Computed values

When a Si dangling bond (backed by two Ge and one O) near the interface of HfO2/SiO2 on Si0.75Ge0.25(001) strained to Si (0.4 Å into the Si0.75Ge0.25 from interface 4, the lower (001) face of Si0.75Ge0.25 against SiO2, total charge 0, reaction: Si-H + HF → Si-F + H2) is calculated with HISS (remark: one path at one site in one model; an end point may not be fully relaxed; not checked against measurements), the energy of the transition state relative to the neutral passivated site alone and HF in the gas is 1.38 eV and the reaction energy from separated reactants to separated products is -1.22 eV.
We ran HSE06 on a Si dangling bond (backed by two N and one O) near the interface of Si4O5N2 on Si(001) (4.1 Å into the amorphous Si4O5N2 from interface 1, total charge 0, reaction: Si-H + HF → Si-F + H2) (remark: one path at one site in one model; an end point may not be fully relaxed; more than one step, with one saddle converged; not checked against measurements) and found that its energy of the transition state relative to the neutral passivated site alone and HF in the gas is 0.96 eV.
When a dangling bond on a Ga atom back-bonded to two As and one O, near the interface between Al2O3 and GaAs(001) terminated by Ga (0.8 Å into the GaAs from interface 1, the upper cation-terminated (001) face of GaAs against Al2O3, total charge 0, reaction: Ga-H + HF → Ga-F + H2) is calculated with r2SCAN (remark: one path at one site in one model; not checked against measurements), the energy of the transition state relative to the neutral passivated site alone and HF in the gas is 0.79 eV and the reaction energy from separated reactants to separated products is -1.45 eV.
We ran r²SCAN+rVV10 on a N3≡Ga• dangling bond near the SiO2/GaN polar-face interfaces (0.7 Å into the GaN from interface 1, the Ga face, (0001), of GaN against SiO2, total charge 0, reaction: Ga-H + HF → Ga-F + H2) (remark: one path at one site in one model; the H2 is bound to the site; an end point may not be fully relaxed; more than one step, with one saddle converged; not checked against measurements) and found that its energy of the transition state relative to the neutral passivated site alone and HF in the gas is -0.09 eV.
We ran r²SCAN+rVV10 on a near-interface dangling-bond defect on a Si atom bonded to three O atoms, in SiO2 on (001) silicon (model 3) (3.6 Å into the amorphous SiO2 from interface 2, total charge 0, reaction: Si-H + HF → Si-F + H2) (remark: one path at one site in one model; more than one step, with one saddle converged; not checked against measurements) and found that its energy of the transition state relative to the neutral passivated site alone and HF in the gas is 1.02 eV.
When a Si dangling bond (backed by two Si and one Ge, a model of the Pb1 centre) near the interface of SiO2/Si0.75Ge0.25(001) strained to Si (1.0 Å into the Si0.75Ge0.25 from interface 1, total charge 0, reaction: Si-H + HF → Si-F + H2) is calculated with HISS (remark: one path at one site in one model; not checked against measurements), the energy of the transition state relative to the neutral passivated site alone and HF in the gas is 1.78 eV and the reaction energy from separated reactants to separated products is -0.65 eV.
We ran r2SCAN on a Ga dangling bond (backed by three N) near the interface of Si3N4 on the polar faces of GaN (0.6 Å into the GaN from interface 1, the Ga face, (0001), of GaN against Si3N4, total charge 0, reaction: Ga-H + HF → Ga-F + H2) (remark: one path at one site in one model; a doubtful saddle; no saddle lies above both ends; not checked against measurements) and found that its energy of the transition state relative to the neutral passivated site alone and HF in the gas is 1.57 eV.